Computed values

r²SCAN+rVV10 gives Sr₂Mo₂NO₅ (P4/mmm) a density of states within about 0.2 eV of the Fermi level of 0.237 states/eV per atom. r²SCAN-L predicts that Sc₄FeZn (P4/mmm) (at the lattice parameters of Ti₄FeZn) has a density of states within about 0.2 eV of the Fermi level of 1.076 states/eV per atom. DFT (PBEsol) predicts that V₃PtB₄ (Pmmm) (under biaxial strain of -1.5% in the (001) plane) has a density of states within about 0.2 eV of the Fermi level of 0.808 states/eV per atom, an energy relative to the unstrained cell of 5.182 meV/atom and a mean in-plane stress, positive in tension of -5.585 GPa. HSE06 hybrid DFT predicts that Sc₅Bi₄S (I4/mmm) (at the lattice parameters of Sc₅Sb₄S) has a density of states within about 0.2 eV of the Fermi level of 0.207 states/eV per atom. DFT-LDA gives Y₃Pd₂Zn₄ (C2/m) a density of states within about 0.2 eV of the Fermi level of 0.688 states/eV per atom. rVV10 gives Pt₅Cu (Cmmm) (at the lattice parameters of Pt₅Au) a density of states within about 0.2 eV of the Fermi level of 1.117 states/eV per atom. DFT (PBEsol) predicts that Co₅Au (Cmmm) has a density of states within about 0.2 eV of the Fermi level of 1.065 states/eV per atom, a spin polarisation near the Fermi level of -72.39 % and a largest spin moment on one atom of 1.636 μB. DFT (PBEsol) gives BaMoCl₆ (R3̄) a density of states within about 0.2 eV of the Fermi level of 0.726 states/eV per atom, a spin polarisation near the Fermi level of 100 % and a largest spin moment on one atom of 1.616 μB.